Relaxed structures from a DFT study of an ordered monolayer of the thiol C12H10S (R-SH → RS* + ½ H2, R = biphenyl-4-yl) on bare Co(0001)

They can include metastable forms, forms that only their symmetry keeps from distorting, and reference structures, such as a clean host or a free molecule. Many lattices were held, and may come from another functional. Learned potentials proposed many of the starting structures, and made any amorphous part.

A slab (24 C, 32 Co, 18 H and 2 S atoms, net moment 51.5 μB), relaxed in rev-vdW-DF2 with the first 16 atoms held:
76
Lattice="-9.8533 0 0 0 -4.2666 0 0 0 36" pbc="T T F"
Co -7.39 -2.844 1
Co -4.927 -2.844 1
Co -2.463 -2.844 1
Co 0 -2.844 1
Co -8.622 -0.711 1
Co -6.158 -0.711 1
Co -3.695 -0.711 1
Co -1.232 -0.711 1
Co -8.622 -3.555 3.001
Co -6.158 -3.555 3.001
Co -3.695 -3.555 3.001
Co -1.232 -3.555 3.001
Co -7.39 -1.422 3.001
Co -4.927 -1.422 3.001
Co -2.463 -1.422 3.001
Co 0 -1.422 3.001
Co -9.851 -2.841 5.041
Co -7.394 -2.844 5.038
Co -4.925 -2.834 5.022
Co -2.47 -2.839 5.017
Co -8.622 -0.711 5.027
Co -6.156 -0.713 5.014
Co -1.231 -0.718 5.016
Co -3.695 -0.709 5.055
Co -6.167 -3.557 6.942
Co -1.235 -3.555 6.939
Co -8.618 -3.585 6.998
Co -3.698 -3.524 6.986
Co -7.361 -1.417 6.985
Co -4.964 -1.438 6.999
Co -2.423 -1.436 6.99
Co -0.03 -1.408 6.993
S -3.617 -0.691 8.645
S -8.56 -2.133 8.653
H -6.407 -0.888 10.133
H -1.457 -1.686 10.272
C -3.182 -0.385 10.34
C -8.119 -2.187 10.372
H -4.815 -3.267 10.694
C -7.018 -1.459 10.84
H -9.735 -3.531 10.904
C -2.077 -1.039 10.9
C -3.971 -3.809 11.134
C -8.895 -2.932 11.269
C -6.728 -1.451 12.2
C -1.795 -0.878 12.251
C -3.671 -3.656 12.484
H -5.878 -0.852 12.529
C -8.589 -2.914 12.626
H -0.94 -1.425 12.653
H -4.297 -2.978 13.068
C -7.511 -2.158 13.135
C -2.589 -0.067 13.088
H -9.21 -3.517 13.294
H -5.452 -0.825 14.42
C -2.298 -4.205 14.537
H -0.529 -1.215 14.535
C -7.218 -2.094 14.588
H -3.994 -2.917 14.987
C -6.12 -1.367 15.094
C -1.197 -0.59 15.132
H -8.909 -3.318 15.199
C -3.123 -3.439 15.384
C -8.041 -2.746 15.527
C -5.857 -1.306 16.461
C -0.933 -0.472 16.496
C -2.859 -3.32 16.746
H -5.001 -0.725 16.81
C -7.777 -2.688 16.893
H -0.072 -0.997 16.915
C -1.76 -3.967 17.313
H -3.518 -2.705 17.363
C -6.681 -1.968 17.372
H -8.436 -3.219 17.585
H -1.551 -3.87 18.382
H -6.472 -1.922 18.443

A slab (24 C, 32 Co, 18 H and 2 S atoms, net moment 51.7 μB), relaxed in rev-vdW-DF2 with the first 16 atoms held:
76
Lattice="0 8.5332 0 -4.9267 0 0 0 0 36" pbc="T T F"
Co -2.463 1.422 1
Co 0 1.422 1
Co -3.695 3.555 1
Co -1.232 3.555 1
Co -2.463 5.689 1
Co 0 5.689 1
Co -3.695 7.822 1
Co -1.232 7.822 1
Co -3.695 0.711 3.001
Co -1.232 0.711 3.001
Co -2.463 2.844 3.001
Co 0 2.844 3.001
Co -3.695 4.978 3.001
Co -1.232 4.978 3.001
Co -2.463 7.111 3.001
Co 0 7.111 3.001
Co -2.464 1.424 5.045
Co 0 1.416 5.027
Co -3.688 3.56 5.027
Co -1.234 3.562 5.027
Co -4.925 5.693 5.044
Co -2.462 5.686 5.025
Co -3.701 7.827 5.028
Co -1.228 7.828 5.028
Co -4.923 2.847 6.941
Co -2.465 7.115 6.941
Co -3.729 0.693 7
Co -1.203 0.698 7.001
Co -2.457 2.884 6.999
Co -3.659 4.963 6.998
Co -1.258 4.968 7
Co -0.005 7.151 6.999
S -2.485 1.408 8.639
S -4.9 5.674 8.64
C -2.447 1.217 10.41
H -3.196 4.162 10.435
C -4.908 5.487 10.412
H -4.153 8.416 10.453
H -0.734 2.524 10.653
H -1.699 6.786 10.674
C -3.398 0.408 11.046
C -3.946 4.683 11.037
C -1.475 1.895 11.156
C -0.949 6.161 11.169
C -3.376 0.294 12.436
C -3.952 4.569 12.427
C -1.458 1.757 12.542
C -0.95 6.021 12.555
H -3.195 3.946 12.913
H -4.125 8.2 12.929
H -0.692 2.281 13.12
H -1.713 6.542 13.141
C -2.412 0.966 13.205
C -4.912 5.235 13.207
C -2.405 0.849 14.69
C -4.9 5.118 14.692
H -1.693 3.805 14.792
H -0.68 8.075 14.763
H -4.119 2.144 14.975
H -3.187 6.42 14.951
C -1.442 0.066 15.345
C -0.923 4.332 15.362
C -3.364 1.521 15.463
C -3.931 5.794 15.451
C -1.447 8.478 16.736
C -0.893 4.208 16.752
C -3.911 5.684 16.842
C -3.36 1.413 16.855
H -1.638 3.58 17.248
H -0.692 7.853 17.22
H -4.115 1.949 17.435
H -3.148 6.221 17.41
C -2.405 0.62 17.495
C -4.851 4.885 17.496
H -2.407 0.529 18.584
H -4.829 4.791 18.586

A slab (24 C, 32 Co, 18 H and 2 S atoms, net moment 51.3 μB), relaxed in rev-vdW-DF2 with the first 16 atoms held:
76
Lattice="-1.2317 6.3999 0 -6.1583 -2.1333 0 0 0 36" pbc="T T F"
Co -6.158 -0.711 1
Co -3.695 -0.711 1
Co -4.927 1.422 1
Co -2.463 1.422 1
Co -6.158 3.556 1
Co -3.695 3.555 1
Co -1.232 3.555 1
Co -2.463 5.689 1
Co -4.927 -1.422 3.001
Co -6.158 0.711 3.001
Co -3.695 0.711 3.001
Co -1.232 0.711 3.001
Co -4.927 2.844 3.001
Co -2.463 2.844 3.001
Co -3.695 4.978 3.001
Co -1.232 4.978 3.001
Co -6.167 -0.707 5.011
Co -3.691 -0.704 5.027
Co -2.465 1.417 5.03
Co -6.159 3.55 5.027
Co -3.702 3.562 5.011
Co -1.226 3.562 5.028
Co -4.926 1.423 5.053
Co -2.462 5.69 5.055
Co -4.923 -1.422 6.931
Co -2.458 2.845 6.933
Co -6.196 0.68 6.988
Co -3.669 0.697 7.009
Co -1.229 0.757 6.999
Co -4.92 2.897 6.989
Co -3.735 4.955 6.99
Co -1.2 4.961 7.007
S -5.016 1.462 8.625
S -2.528 5.694 8.632
H -3.79 -0.825 10.132
H -0.895 2.29 10.23
C -5.394 1.54 10.358
C -2.884 5.781 10.374
C -2.969 -0.707 10.844
H -3.794 2.944 10.759
C -6.43 0.764 10.895
H -6.949 3.853 10.889
C -4.605 2.347 11.188
C -1.814 5.912 11.267
C -3.208 -0.658 12.217
C -6.654 0.785 12.269
H -4.237 -0.719 12.586
C -4.857 2.373 12.555
C -2.068 5.924 12.634
H -1.314 2.32 12.682
C -2.146 -0.56 13.131
C -5.87 1.58 13.126
H -4.235 3.007 13.194
H -1.235 6.012 13.336
C -2.39 -0.543 14.597
H -3.347 1.388 14.568
C -6.094 1.578 14.586
H -0.372 1.593 14.689
H -5.683 3.693 14.86
H -2.677 3.943 14.97
C -3.034 0.55 15.193
C -6.437 0.39 15.255
C -5.946 2.751 15.349
C -3.194 4.799 15.414
C -6.618 0.371 16.637
C -3.248 0.589 16.57
C -6.146 2.737 16.728
C -3.43 4.828 16.789
H -3.742 1.456 17.012
H -0.707 1.563 17.132
H -6.046 3.667 17.293
C -2.84 -0.478 17.372
C -6.478 1.546 17.378
H -3.107 3.986 17.406
H -3.02 -0.455 18.45
H -6.627 1.534 18.461

A slab (24 C, 40 Co, 18 H and 2 S atoms, net moment 64.2 μB), relaxed in rev-vdW-DF2 with the first 20 atoms held:
84
Lattice="-12.3166 0 0 0 -4.2666 0 0 0 36" pbc="T T F"
Co -9.853 -2.844 1
Co -7.39 -2.844 1
Co -4.927 -2.844 1
Co -2.463 -2.844 1
Co 0 -2.844 1
Co -11.085 -0.711 1
Co -8.622 -0.711 1
Co -6.158 -0.711 1
Co -3.695 -0.711 1
Co -1.232 -0.711 1
Co -11.085 -3.555 3.001
Co -8.622 -3.555 3.001
Co -6.158 -3.555 3.001
Co -3.695 -3.555 3.001
Co -1.232 -3.555 3.001
Co -9.853 -1.422 3.001
Co -7.39 -1.422 3.001
Co -4.927 -1.422 3.001
Co -2.463 -1.422 3.001
Co 0 -1.422 3.001
Co -7.396 -2.85 5.023
Co -12.312 -2.849 5.018
Co -4.924 -2.84 5.038
Co -2.468 -2.841 5.036
Co -11.081 -0.707 5.036
Co -8.625 -0.707 5.039
Co -6.153 -0.717 5.022
Co -1.237 -0.716 5.019
Co -9.852 -2.846 5.059
Co -3.696 -0.713 5.059
Co -1.212 -3.557 6.947
Co -0.018 -1.423 6.949
Co -11.137 -3.57 7.002
Co -8.572 -3.577 7.015
Co -6.178 -3.558 6.951
Co -3.697 -3.54 6.993
Co -9.856 -1.407 6.995
Co -7.37 -1.426 6.951
Co -4.977 -1.439 7.012
Co -2.41 -1.441 7.005
S -9.872 -3.075 8.7
S -3.676 -0.934 8.696
H -12.089 -0.144 10.038
H -1.569 -2.341 10.128
C -9.975 -3.992 10.23
C -3.673 -1.849 10.23
H -5.786 -1.53 10.567
H -7.869 -3.746 10.66
C -2.489 -2.414 10.718
C -11.198 -0.25 10.667
C -8.822 -4.156 11.008
C -4.863 -1.971 10.957
C -2.501 -3.095 11.933
C -11.26 -0.937 11.878
C -4.857 -2.65 12.171
H -12.215 -1.377 12.18
C -8.903 -0.573 12.217
H -1.576 -3.567 12.276
C -3.68 -3.224 12.693
H -5.789 -2.711 12.739
C -10.119 -1.109 12.686
H -7.999 -0.669 12.824
H -5.799 -0.155 13.94
C -3.687 -3.935 13.99
H -8.098 -2.382 14.022
C -10.193 -1.822 13.981
H -12.307 -1.444 14.297
H -1.58 -3.623 14.399
C -4.871 -0.223 14.512
C -9.052 -2.415 14.555
C -2.511 -4.075 14.749
C -11.406 -1.923 14.688
C -4.879 -0.896 15.733
C -9.118 -3.083 15.776
C -11.474 -2.594 15.909
C -2.516 -0.485 15.968
H -5.811 -1.331 16.105
H -8.218 -3.549 16.188
H -0.113 -2.654 16.436
C -10.332 -3.178 16.461
C -3.699 -1.034 16.468
H -1.587 -0.577 16.537
H -10.389 -3.714 17.411
H -3.701 -1.578 17.415

A slab (24 C, 40 Co, 18 H and 2 S atoms, net moment 64.4 μB), relaxed in rev-vdW-DF2 with the first 20 atoms held:
84
Lattice="-7.39 -4.2666 0 1.2317 -6.3999 0 0 0 36" pbc="T T F"
Co -6.158 -9.244 1
Co -4.927 -7.111 1
Co -2.463 -7.111 1
Co -6.158 -4.978 1
Co -3.695 -4.978 1
Co -1.232 -4.978 1
Co -4.927 -2.844 1
Co -2.463 -2.844 1
Co 0 -2.844 1
Co -1.232 -0.711 1
Co -6.158 -7.822 3.001
Co -3.695 -7.822 3.001
Co -4.927 -5.689 3.001
Co -2.463 -5.689 3.001
Co 0 -5.689 3.001
Co -6.158 -3.555 3.001
Co -3.695 -3.555 3.001
Co -1.232 -3.555 3.001
Co -2.463 -1.422 3.001
Co 0 -1.422 3.001
Co -6.163 -9.247 5.02
Co -3.709 -9.248 5.035
Co -4.936 -7.106 5.019
Co -2.468 -7.114 5.019
Co -0.014 -7.115 5.036
Co -3.71 -4.98 5.035
Co -1.241 -4.973 5.02
Co -0.015 -2.847 5.035
Co -6.165 -4.976 5.058
Co -2.47 -2.843 5.059
Co -6.153 -7.834 6.949
Co -3.707 -7.805 6.949
Co -2.459 -5.701 6.948
Co -0.012 -5.671 6.949
Co -4.944 -9.904 7.01
Co -1.249 -7.77 7.009
Co -4.896 -5.723 7.008
Co -3.71 -3.559 6.973
Co -1.201 -3.589 7.01
Co -0.015 -1.426 6.973
S -5.767 -4.751 8.748
S -2.075 -2.612 8.749
C -4.753 -4.188 10.104
C -1.068 -2.032 10.103
H -0.801 -6.499 10.199
H -3.568 -5.996 10.172
H 0.086 -3.856 10.225
H -4.517 -8.675 10.256
C -3.772 -5.028 10.644
C -4.995 -2.941 10.69
C -0.107 -2.875 10.673
C -1.297 -0.768 10.659
C -6.782 -6.721 11.789
C -3.048 -4.618 11.758
C -4.264 -2.547 11.806
C -0.571 -0.361 11.774
H -2.277 -5.293 12.138
H -3.245 -7.964 12.231
H -6.035 -7.404 12.201
H 0.467 -5.761 12.168
C -6.994 -5.457 12.379
C -3.274 -3.372 12.379
C -6.239 -5.023 13.578
C -2.511 -2.952 13.579
H -5.028 -6.822 13.744
H -6.002 -9.499 13.782
H -2.21 -7.395 13.76
H -1.363 -4.79 13.767
C -5.257 -5.843 14.169
C -6.479 -3.776 14.189
C -1.558 -3.798 14.181
C -2.715 -1.694 14.18
C -4.556 -5.442 15.305
C -5.778 -3.371 15.324
C -0.85 -3.41 15.317
C -2.011 -1.305 15.317
H -3.796 -6.104 15.73
H -4.757 -8.792 15.764
H -0.962 -6.717 15.751
H -0.114 -4.093 15.752
C -4.81 -4.201 15.892
C -1.071 -2.159 15.896
H -4.247 -3.876 16.77
H -0.504 -1.846 16.776

A slab (24 C, 40 Co, 18 H and 2 S atoms, net moment 65.3 μB), relaxed in rev-vdW-DF2 with the first 20 atoms held:
84
Lattice="1.2316 10.6666 0 -4.9267 0 0 0 0 36" pbc="T T F"
Co -2.463 1.422 1
Co 0 1.422 1
Co -3.695 3.555 1
Co -1.232 3.555 1
Co -2.463 5.689 1
Co 0 5.689 1
Co -3.695 7.822 1
Co -1.232 7.822 1
Co -2.463 9.955 1
Co 0 9.955 1
Co -3.695 0.711 3.001
Co -1.232 0.711 3.001
Co -2.463 2.844 3.001
Co 0 2.844 3.001
Co -3.695 4.978 3.001
Co -1.232 4.978 3.001
Co -2.463 7.111 3.001
Co 0 7.111 3.001
Co -3.695 9.244 3.001
Co -1.232 9.244 3.001
Co -2.456 1.432 5.045
Co -0.001 1.424 5.036
Co -3.695 3.565 5.046
Co -1.235 3.556 5.035
Co -2.471 5.693 5.042
Co -3.698 7.819 5.038
Co -1.232 7.814 5.023
Co -2.463 9.958 5.018
Co -0.004 9.96 5.014
Co 0.007 5.697 5.054
Co -1.22 4.98 6.947
Co -1.246 9.244 6.935
Co -3.7 9.258 6.942
Co -3.704 0.701 6.957
Co -1.207 0.674 6.996
Co -0.006 2.846 6.966
Co -2.463 2.859 7.018
Co -3.67 4.954 7.028
Co -2.461 7.107 6.99
Co -0.017 7.173 7.02
S -2.09 1.587 8.769
S -3.735 6.49 8.754
H -2.36 9.119 9.23
C -0.938 2.171 10.007
H -1.658 4.208 9.961
C -2.839 7.211 10.146
C -2.255 8.484 10.121
H -0.007 0.236 10.252
C -0.995 3.494 10.46
C -0.068 1.264 10.623
C -1.523 8.94 11.215
H -1.077 9.938 11.16
H -3.156 5.428 11.325
C -2.712 6.424 11.296
C -0.218 3.886 11.544
C -4.216 1.673 11.701
H -0.297 4.922 11.88
H -3.564 0.938 12.178
C -4.286 2.985 12.206
C -1.991 6.895 12.39
C -1.368 8.154 12.375
H 0.713 9.912 12.391
H -2.066 1.772 13.293
H -1.904 6.25 13.268
C -3.531 3.378 13.417
C 0.437 9.574 13.391
C -0.6 8.636 13.543
C -2.433 2.621 13.876
H 0.15 5.097 13.877
C -3.919 4.494 14.183
H -4.211 0.114 14.354
C 1.14 10.056 14.494
C -0.896 8.183 14.842
H -1.719 7.482 14.998
C -1.776 2.948 15.06
H -0.928 2.341 15.388
C -3.253 4.83 15.361
C -2.183 4.053 15.812
C 0.831 9.601 15.778
H -3.589 5.699 15.935
C -0.187 8.658 15.945
H -3.54 9.975 16.642
H -1.662 4.311 16.737
H -0.444 8.302 16.946

A slab (12 C, 24 Co, 9 H and 1 S atoms, net moment 38.6 μB), relaxed in rev-vdW-DF2 with the first 12 atoms held:
46
Lattice="-1.2317 6.3999 0 -4.9267 0 0 0 0 36" pbc="T T F"
Co -4.927 1.422 1
Co -2.463 1.422 1
Co -3.695 3.555 1
Co -1.232 3.555 1
Co -4.927 5.689 1
Co -2.463 5.689 1
Co -3.695 0.711 3.001
Co -1.232 0.711 3.001
Co -4.927 2.844 3.001
Co -2.463 2.844 3.001
Co -3.695 4.978 3.001
Co -1.232 4.978 3.001
Co -4.934 1.433 5.044
Co -2.45 1.415 5.025
Co -1.216 3.556 5.038
Co -4.924 5.68 5.017
Co -2.472 5.701 5.01
Co -3.691 3.553 5.053
Co -3.694 0.711 6.905
Co -2.44 2.818 6.942
Co -1.285 5.012 6.929
Co -1.229 0.721 7.036
Co -3.696 4.998 6.995
Co -4.887 2.826 7.07
H -2.261 2.76 8.743
S -5.078 4.783 8.738
C -1.291 2.203 8.918
C -5.082 3.048 9.186
H -2.401 0.493 9.64
C -1.462 1.035 9.744
C -4.136 2.637 10.15
H -3.268 3.267 10.341
C -0.605 0.751 10.818
C -4.358 1.538 10.946
H -3.863 5.305 10.87
H -3.624 1.311 11.72
C -3.282 5.326 11.793
C -2.192 6.207 11.903
H -4.516 3.827 12.721
C -3.656 4.49 12.845
C -1.507 6.228 13.138
H -4.368 0.512 13.299
C -2.954 4.512 14.049
C -1.879 5.393 14.189
H -3.249 3.861 14.875
H -1.32 5.434 15.127

A slab (12 C, 24 Co, 9 H and 1 S atoms, net moment 39 μB), relaxed in rev-vdW-DF2 with the first 12 atoms held:
46
Lattice="-1.2317 6.3999 0 -4.9267 0 0 0 0 36" pbc="T T F"
Co -4.927 1.422 1
Co -2.463 1.422 1
Co -3.695 3.555 1
Co -1.232 3.555 1
Co -4.927 5.689 1
Co -2.463 5.689 1
Co -3.695 0.711 3.001
Co -1.232 0.711 3.001
Co -4.927 2.844 3.001
Co -2.463 2.844 3.001
Co -3.695 4.978 3.001
Co -1.232 4.978 3.001
Co -4.917 1.418 5.049
Co -2.443 1.417 5.03
Co -3.686 3.549 5.025
Co -1.225 3.562 5.025
Co -4.928 5.692 5.047
Co -2.452 5.698 5.048
Co -4.927 2.863 6.949
Co -3.698 4.959 6.948
Co -3.66 0.743 6.991
Co -1.225 0.712 7.022
Co -2.463 2.85 6.953
Co -1.264 4.953 7.016
S -5.801 6.259 8.756
H -4.825 2.747 9.271
C -0.857 0.833 9.663
C -0.705 2.224 9.809
H -3.183 5.49 10.342
C -1.819 0.172 10.442
C -1.509 2.93 10.701
H -1.359 4.01 10.772
C -2.592 0.883 11.35
C -2.457 2.277 11.514
H -3.299 0.322 11.965
H -1.964 4.767 12.546
C -3.218 2.996 12.561
H -4.686 1.423 12.883
C -2.832 4.279 12.991
C -4.322 2.401 13.206
C -3.511 4.937 14.017
C -4.988 3.048 14.244
H -3.182 5.932 14.329
H -0.917 2.564 14.722
C -4.588 4.322 14.657
H -5.115 4.83 15.468

A slab (12 C, 24 Co, 9 H and 1 S atoms, net moment 38.4 μB), relaxed in rev-vdW-DF2 with the first 12 atoms held:
46
Lattice="-7.39 0 0 0 -4.2666 0 0 0 36" pbc="T T F"
Co -4.927 -2.844 1
Co -2.463 -2.844 1
Co 0 -2.844 1
Co -6.158 -0.711 1
Co -3.695 -0.711 1
Co -1.232 -0.711 1
Co -6.158 -3.555 3.001
Co -3.695 -3.555 3.001
Co -1.232 -3.555 3.001
Co -4.927 -1.422 3.001
Co -2.463 -1.422 3.001
Co 0 -1.422 3.001
Co -4.93 -2.853 5.029
Co -2.456 -2.855 5.03
Co -0.007 -2.847 5.046
Co -6.164 -0.715 5.029
Co -3.69 -0.717 5.019
Co -1.222 -0.71 5.055
Co -3.696 -3.564 6.948
Co -4.908 -1.435 6.932
Co -6.15 -3.551 6.972
Co -1.255 -3.559 7.031
Co -7.357 -1.433 6.999
Co -2.48 -1.449 6.952
S -0.618 -0.448 8.844
H -4.999 -0.558 9.052
C -5.4 -4.066 9.741
C -6.783 -3.87 9.846
H -3.445 -3.539 10.456
C -4.519 -3.377 10.576
C -7.269 -3.021 10.849
H -0.955 -2.863 10.945
H -2.564 -1.46 11.07
C -4.999 -2.552 11.605
C -6.392 -2.398 11.727
C -2.846 -1.377 12.126
C -4.086 -1.882 12.55
H -6.793 -1.741 12.503
H -1.063 -0.29 12.657
C -2.004 -0.713 13.016
C -4.45 -1.71 13.897
H -5.396 -2.125 14.253
C -2.38 -0.545 14.35
C -3.605 -1.052 14.788
H -1.727 -0.003 15.039
H -3.908 -0.93 15.83
